SOGGA predicts that ZrNiCuSi2 [I-4m2] has a DOS near E<sub>F</sub> (about ±0.2 eV) of 0.277 states/eV per atom, a G<sub>VRH</sub> of 93.80 GPa, a Hill Young's modulus E<sub>H</sub> of 239.4 GPa, a second-order elastic constant C<sub>11</sub> of 268.2 GPa, a second-order elastic constant C<sub>12</sub> of 116.2 GPa and a second-order elastic constant C<sub>13</sub> of 136.2 GPa.
vdW-DF3-opt2 predicts that ordered HgS<sub>0.25</sub>Se<sub>0.75</sub> [No. 47] (remark: doubtful) has a DOS near E<sub>F</sub> (about ±0.2 eV) of 0.454 states/eV per atom.
r²SCAN predicts that WIrTiAl [No. 216] (in the unit cell of NbIrTiAl) has a DOS near E<sub>F</sub> (about ±0.2 eV) of 0.695 states/eV per atom, an average Fermi velocity of 3.365 10⁵ m/s, a spin polarization near the Fermi level of -34.48 % and a largest on-site spin moment of 1.219 μB.
r2SCAN-L gives Pt<sub>2</sub>Pd<sub>3</sub> [No. 139] ((110) plane strained biaxially by +1.5%, remaining dimensions unchanged) a DOS near E<sub>F</sub> (about ±0.2 eV) of 2.093 states/eV per atom, a strain-induced change in total energy of 7.897 meV per atom and an average of the two in-plane principal stresses (tension taken as positive) of 5.543 GPa.
r²SCAN gives Pd<sub>2</sub>Si<sub>3</sub> [No. 194] (-1.2% axial strain in the [0001] direction) a DOS near E<sub>F</sub> (about ±0.2 eV) of 0.253 states/eV per atom, a strain-induced change in total energy of 1.241 meV per atom and a uniaxial tensile stress (negative in compression) of -2.353 GPa.
optB88-vdW gives CaInN [P4/nmm] a DOS near E<sub>F</sub> (about ±0.2 eV) of 0.127 states/eV per atom.
WC gives InAu<sub>2</sub>Sb [No. 6] (under uniaxial strain of +1.5% in the [010] direction, other dimensions fixed) a DOS near E<sub>F</sub> (about ±0.2 eV) of 0.408 states/eV per atom and an average Fermi velocity of 8.941 10⁵ m/s.
BEEF-vdW predicts that Zr<sub>2</sub>Pd<sub>3</sub>Ag [No. 99] has a DOS near E<sub>F</sub> (about ±0.2 eV) of 0.400 states/eV per atom.
r2SCAN+rVV10 gives YHfIr2Al [I-4m2] (on the lattice of YTiIr2Al) a DOS near E<sub>F</sub> (about ±0.2 eV) of 0.624 states/eV per atom.
HSEsol predicts that SrHfPd2 [P4/mmm] has a DOS near E<sub>F</sub> (about ±0.2 eV) of 0.493 states/eV per atom and an average Fermi velocity of 5.246 10⁵ m/s.
N12 predicts that Nb<sub>2</sub>RuAl<sub>3</sub> [No. 166] has a DOS near E<sub>F</sub> (about ±0.2 eV) of 0.844 states/eV per atom.
r²SCAN gives Ag<sub>3</sub>CoAl<sub>4</sub> [No. 123] a DOS near E<sub>F</sub> (about ±0.2 eV) of 0.275 states/eV per atom, a spin polarization near the Fermi level of 2.62 % and a largest on-site spin moment of 0.969 μB.
r2SCAN+SOC gives TaTiSi [No. 69] (in the unit cell of HfTiSi) a DOS near E<sub>F</sub> (about ±0.2 eV) of 0.693 states/eV per atom.
r²SCAN gives VNiGa<sub>2</sub> [No. 123] a DOS near E<sub>F</sub> (about ±0.2 eV) of 0.498 states/eV per atom, an average Fermi velocity of 3.692 10⁵ m/s, an intraband plasma frequency ω<sub>p</sub> (isotropic average) of 4.206 eV, an intraband plasma energy for polarisation parallel to the basal plane of 4.038 eV, a Drude plasma frequency for light polarized along c of 4.522 eV and a direction-averaged ρλ of 12.09 10⁻¹⁶ Ω m².
r²SCAN gives IrNi [No. 166] a DOS near E<sub>F</sub> (about ±0.2 eV) of 1.319 states/eV per atom and an average Fermi velocity of 3.967 10⁵ m/s.
WC predicts that NiSi<sub>2</sub> (nickel disilicide) [No. 225] ((110)-plane biaxial strain: -2.25%) has a DOS near E<sub>F</sub> (about ±0.2 eV) of 0.294 states/eV per atom and an average Fermi velocity of 6.298 10⁵ m/s.